Crystal & Symmetry & System & Method & Mean high-frequency relative permittivity & Isotropically averaged refractive index n(λ → ∞) & Optical anisotropy Δn (n$_e$ − n$_o$) & observed \\
\hline
ZnS & #156 & ε$_{biax}$ = +1.6% in the (0001) plane & r2SCAN+D3(BJ) & 5.407 & 2.325 & -0.013 & unstrained ZnS (cubic, F-43m): electronic permittivity 5.1 (298 K); unstrained ZnS (wurtzite, P63mc): size of the birefringence 0.02; unstrained ZnS (zincblende, F-43m): refractive index 2.37 (average index) \\